Compound & Space group & Case & Theory & Result \\
\hline
HgCu3S3Te & P3m1 & - & MACE-MPA-0 (machine-learned potential) & C$_{44}$ 12.75 GPa; Hill-averaged Poisson ratio 0.385; polycrystalline longitudinal sound velocity 3.655 km s⁻¹; polycrystalline transverse sound velocity 1.578 km s⁻¹; elastic-constant Debye temperature T$_D$ 190.5 K \\
ordered AlP$_{0.875}$As$_{0.125}$ & Fmm2 & keeping the Ga$_8$P$_7$As lattice & MGGAC & calculated bandgap energy 2.3 eV \\